- aqueous-phase OH⁻ attack cleaving the Nb–N linkage of the NbO(OH)₂-NHNbO(OH)₂ cluster representing an oxidized niobium nitride surface, reactants plus 3 explicit H2O, etchant conc. 1 M, hydrolysis route: PBE0-D3(BJ)/SMD//B3LYP-D4 (remark: this method missed its lab check; the change with temperature is unreliable; the metal has fewer neighbors than in many solids, so may react far more easily than its film; the metal may hold too few waters; ωB97M-V's barriers on metals are below measured ones; forms with a further bridge, which can be much lower, were left out) log10(k_Eyring/s⁻¹) per bond at 80 °C with 1 mol/L etchant 6.3
- clean GaN (10-10) facet, reaction Ge (adatom) + Ga (top layer) → Ge (top layer) + Ga (adatom) (an adatom's exchange into the top layer), surface supercell of 1.32 nm²: RPBE//r²SCAN+rVV10 (remark: not checked against measurements) net energy change on reaction, ΔE -0.62 eV
- gas-phase dissociation AsH2(OEt)⁻ → AsH(OEt)⁻ + H: ωB97M-V//ωB97X-D3(BJ) (remark: not checked against measurements; the ion is at best metastable) reaction energy for dissociation at 0 K 1.54 eV
- amorphous HfO₂ with 6.7 F/nm², ligand transfer F* + AlCl2(CH3) → Cl* + AlFCl(CH3), which hands Cl to a top Hf atom (originally bonded to 5 F and 1 O), cell area 1.19 nm²: transition-state theory on ωB97M-V//r²SCAN+rVV10 (remark: r2SCAN+rVV10 missed its lab check on barriers; a higher saddle may lie on the way; one patch of a glass that a learned potential made; the products lie above the transition state; the surface is metastable, as it has a lower form) log10 of the rate coefficient in s⁻¹ for crossing the activation barrier from the adsorbed state, 150 °C 6.5, log10 of the rate coefficient in s⁻¹ for crossing the activation barrier from the adsorbed state, 250 °C 7.6, log10 of the rate coefficient in s⁻¹ for crossing the activation barrier from the adsorbed state, 350 °C 8.4
- O-terminated TiN(111) (1 ML of O on the sites of the next N layer, with H on one third of the O atoms), C atom (in C6H16N, which has no bond to the surface; bonded to 2 H, N and C; one of 3 alike) of reacted NEt3 (turned into C6H16N (with H from the slab, with no bond to the surface)), θ = 1.08 nm⁻²: r²SCAN on r²SCAN+rVV10 geometries (remark: an idealized termination; other products may be lower) ground-state Bader charge of C 0.26 e
- transition state of the gas-phase silylation Ti(N(CH3)2)4 + SiH4 → Ti(N(CH3)2)3(SiH3) + HN(CH3)2, singlet PES: ωB97X-D3(BJ) breaking Ti–N bond length 2.14 Å, Mayer bond order of the scissile titanium–nitrogen bond 0.51, breaking H–Si bond length 2.20 Å, Mayer bond order of the scissile hydrogen–silicon bond 0.51, Ti-Si distance (forming bond) 3.79 Å, MBO of the forming Ti–Si bond 0.12
- O-enriched TiN(001)/monoclinic HfO₂(010)/TiN(001) heterostructure (O excess of 3.7 nm⁻²), O atom (bonded to 1 Ti at 1.77 Å and 1 Hf at 1.93 Å with an angle of 145°; 2.9 Å from the defect's centre; 1.8 Å into the monoclinic HfO2(010) from the electrode's outer plane) at Al on Hf's site (3.3 Å into the monoclinic HfO2(010) from the electrode's outer plane) in a stack: r2SCAN (remark: one small model of the interface) ground-state Bader charge of O -1.18 e, number of extra electrons on the core-ionised atom in bands within approximately 1 eV of the Fermi level 0.00
- a shorted capacitor of polar (Pca21) ZrO2 (001) between Nb(110) electrodes, 8 cation planes thick, bcc Nb strained to fit the film, abrupt single-domain model, polarization counted from cubic fluorite, planes counted from the interface that the polarization points away from: r²SCAN+rVV10 (remark: not checked against measurements) mean Bader charge per cation in cation plane 1 2.36 e, mean Bader charge per cation in cation plane 2 2.68 e, mean Bader charge per cation in cation plane 3 2.68 e, mean Bader charge per cation in cation plane 4 2.68 e, mean Bader charge per cation in cation plane 5 2.68 e, mean Bader charge per cation in cation plane 6 2.68 e
- molybdenum disilicide (space group I4/mmm), C11b lattice, shear plane (110), shear direction [1-11], 8 GPa isotropic pressure maintained, all other σij relaxed, σ and ε taken from the pressurized state: PBEsol (remark: not checked against measurements) ideal shear strength (ISS) taken as the first peak in true stress 32.4 GPa, critical engineering shear strain at the stress peak 24.5 %
- gaseous Ga(OtBu)3: PBE0-D3(BJ) central-atom-to-ligand Ga-O distance 1.768 Å, intrinsic atomic orbital partial charge on the central gallium 1.17 e, QTAIM charge on the central Ga 1.86 e
- Heusler Ni₂TaGa, at the r2SCAN equilibrium geometry: LAK + Boltzmann transport with a constant mean free path (remark: the same calculation in r2SCAN missed its lab check; the lattice has imaginary phonons at 295 K in one or more functionals) apparent carrier concentration from the magnitude of the mean Hall coefficient at 295 K 2.11 ×10²² cm⁻³, μH(295 K) per nm of mean free path 2.37 cm²/Vs
- (Be, Sn) co-doped layered hexagonal GaN with 16.7% Be and 16.7% Sn on the cation sites, layers held flat, cell and ions relaxed to zero stress, single Ga₃₂Be₈Sn₈N₄₈ SQS cell: r²SCAN+rVV10 volume per cation site 22.59 Å^3, lattice parameter ratio c/a 1.492
- ZnInGaO4 (space group R3m), Rh on Zn's site, with the pure elements as reservoirs: rev-vdW-DF2 with HSE06 band edges (remark: not checked against measurements) energy of defect formation with the Fermi level at the gap centre 2.63 eV, favored charge state for the Fermi level at the gap center 2 e
- aqueous conversion of [Zn(C4H5NO4)(H2O)3] (octahedral, singlet, ligand bound by 1 amine N and 2 carboxyl O) to [Zn(C4H5NO4)(H2O)4] (octahedral, singlet, ligand bound by 1 amine N and 1 carboxyl O), balanced by liquid water; ligand, in any protonation state: L-aspartate: PBE0-D3(BJ)/SMD//B3LYP-D4 with no outer waters (remark: not checked against measurements) standard Gibbs energy change (ΔG°, 25 °C) 17.0 kJ mol⁻¹
- amorphous SiO₂ layer on beta-Ga₂O₃(010), O atom (bonded to 2 Ga at 1.77 to 1.79 Å with an angle of 118°; 0.8 Å into the β-Ga2O3 from the interface) in a stack: r²SCAN ΔSCF on HSE06 geometries (remark: atoms' shifts narrowly missed their lab check; one small model of the interface) O 1s XPS chemical shift from the mean line in the interior of the β-Ga₂O₃ layer -1.22 eV
- HZO (space group Pc), Va_{Zr}, total magnetic moment 1 μB for q = -1 and 0 μB for q = -2: r²SCAN + one-dimensional multiphonon theory with HSE06 coupling (remark: the host also self-traps holes; from an extrapolated curve; near or past the s-wave limit, so it only shows fast capture; such values missed their lab check badly, and real capture can be far faster) direct NMP hole capture cross section, 300 K, charge state -2 3.6e-13 cm²
- polar orthorhombic (Pca21) ZrO₂ with Sr on 3.12% of the cation sites and Ta on 6.25% of the cation sites, cell and ions relaxed to zero stress, single Zr₂₉Ta₂SrO₆₄ SQS cell: HSE06 (remark: not checked against measurements) tr(ε∞)/3 4.69
- clean (110) surface of molybdenum, reaction Ru(dmbd)(CO)3 → Ru(CO)3* + dmbd* (Ru(dmbd)(CO)3 = tricarbonyl(2,3-dimethylbutadiene)ruthenium), supercell area of 1.12 nm²: optB88-vdW//r²SCAN+rVV10 (remark: r2SCAN+rVV10 missed its lab check on barriers; from a constrained structure, not a true saddle) activation energy from the adsorbed state 1.04 eV, ΔETS (vs. separated reactants) -3.79 eV
- electron-impact fragmentation of GaFI₂ gas into the cation GaFI⁺ and the atomic anion I⁻: r²SCAN-D4//ωB97X-D3(BJ) (remark: not checked against measurements) thermochemical threshold at 0 K 8.04 eV
- NH₂/NH-terminated amorphous Si₃N₄ (4.3 NH₂/nm², 4.3 NH/nm²), tricarbonyl(2,3-dimethylbutadiene)ruthenium adsorbed on a full inhibitor layer of acetylacetone (enol) (bound by Hacac + NH2* → C5H7O2* + NH3; 3.4 per nm²), supercell area of 1.16 nm²: transition-state theory on optB88-vdW//r²SCAN+rVV10 (remark: not checked against measurements; one patch of a glass that a learned potential made; the slab has a lower form; with estimated vibrations) log10 of the molecular desorption rate constant in s⁻¹ at 150 °C 10.6, log10 of the molecular desorption rate constant in s⁻¹ at 250 °C 12.1, log10 of the molecular desorption rate constant in s⁻¹ at 350 °C 13.1
- an extra Cu atom in amorphous HfO2, charge -1, Fermi level at mid-gap, mean over cells' lowest sites: DD-PBE0 on r²SCAN geometries (remark: not checked against measurements; a learned potential made the glass; charge or spin leaves the guest in some cells; the glass settled further in some cells) E_sol (ref. free Cu atom) 0.40 eV
- bare Si(100) p(2×2) surface with tilted dimers, C atom (bonded to H, O and 2 C) of intact adsorbed iPrOH, θ = 0.85 nm⁻²: r²SCAN on r²SCAN+rVV10 geometries (remark: less sure, as electrons probably drifted into a level that the hole pulls down) final-state partial charge on C from Bader analysis, including the charge of the core hole -0.67 e, Bader electrons gained by the adsorbate upon core-hole creation (overestimates the charge transfer) 0.25
- gas-phase dissociative electron attachment e⁻ + Hf(NMe2)(OH) → Hf(NMe2) + OH⁻: CCSD(T)//ωB97X-D3(BJ) (remark: not checked against measurements) thermochemical threshold at 0 K 3.92 eV
- dissociative electron capture by gaseous FeCl(CO)₃ to form the FeCl(CO)₂⁻ anion and neutral CO: B2GP-PLYP-D3(BJ)//ωB97X-D3(BJ) (remark: not checked against measurements; the double hybrid and the other functionals disagree; a ground state's spin is unsure) thermochemical threshold at 0 K -0.47 eV
- bare W(110), reaction Hf(OtBu)4 → Hf(OtBu)3* + OtBu* (Hf(OtBu)4 = tetrakis(tert-butoxo)hafnium) at a full inhibitor layer of acetic acid (bound by AcOH → C2H3O2* + ½ H2; 7.4 per nm²), 1.48 nm² cell: rev-vdW-DF2//r²SCAN+rVV10 (remark: not checked against measurements; a surface atom is drawn up, over an unknown barrier; from a constrained structure, not a true saddle; the inhibitors move aside, over an unknown barrier) ΔETS (vs. separated reactants) 7.91 eV, activation energy from the adsorbed state 8.53 eV, ΔETS, inhibited minus uninhibited surface, each at its best site 10.15 eV
- acetylacetone (enol) adsorbed on hydroxylated wurtzite ZnO(0001), with 5.6 bridging OH per nm², coverage 0.92 per nm², reacted: split into C5H7O2 (on Zn) and H (on O), 1 O-H bond opened: ωB97M-V//r²SCAN+rVV10 (remark: not checked against measurements; the slab has an unscreened polarization field; other products may be lower) reactive adsorption energy from the gas (negative if exothermic) -2.19 eV
- gas-phase dissociation CH2SiH3⁺ (rearranged) → SiH3CH⁺ (rearranged) + H, parent molecule: silylmethyl radical: ωB97M-V//ωB97X-D3(BJ) (remark: not checked against measurements) reaction energy for dissociation at 0 K 4.13 eV
- glassy Al₂O₃, reaction Al-O + CH3OH → Al-OCH3 + H-O of one molecule with one Al-O bond, one scissile bond of 1.72 Å chosen for a low-energy product, 4 O around the attacked Al, 3 Al around the leaving O at 127° and 148° to the scissile bond: r²SCAN+rVV10 (remark: this method missed its lab check on reaction energies; a learned potential made the glass; other bonds change too; the search is unsure in glasses with a metal; the molecule falls apart with no barrier; the attacked bond doesn't fully break) ΔrG at 25 °C and gas partial pressures of 1 bar each 0.62 eV, ΔrG at 400 °C and gas partial pressures of 1 bar each 1.38 eV, ΔrG at 900 °C and gas partial pressures of 1 bar each 2.36 eV
- gold (space group Fm-3m), S substituting for Au in an off-center position: RPBE + defect scattering theory residual resistivity per atomic percent in the dilute limit 10.4 μΩ cm per at.%
- (Zn, Sn)-codoped w-GaN with Zn on 12.5% and Sn on 12.5% of cation sites, cell and ions relaxed to zero stress, single Ga₃₆Zn₆Sn₆N₄₈ SQS cell: LDA (remark: not checked against measurements) open-circuit longitudinal sound velocity along the c axis 7.55 km s⁻¹
- a-In–Ga–Zn–O with cation ratio In:Ga:Zn = 4:1:1, O atom (bonded to 2 In and 2 Ga; 2.62 Å from the defect) at an O vacancy holding one H (charge -1; as H on metal; the missing O was bonded to 2 In and 2 Ga; nearest metals Ga at 1.8 Å, Ga at 2.2 Å, In at 2.3 Å, In at 2.3 Å and Ga at 3.4 Å): HSE06 on r²SCAN geometries (remark: such values missed their lab check; a learned potential made the glass; the structure isn't a minimum in HSE06; it may ionize in a larger cell; metals trap two of the electrons, and in HSE06 such forms are almost never as stable as charge +1) electric quadrupole coupling constant C_Q of the O-17 nucleus 2.72 MHz
- gaseous MgBr(NH2), name: amidobromomagnesium: ωB97X-D3(BJ) zero-point energy 0.683 eV, lowest harmonic frequency 114 1/cm, harmonic wavenumber of the highest-frequency mode 3672 1/cm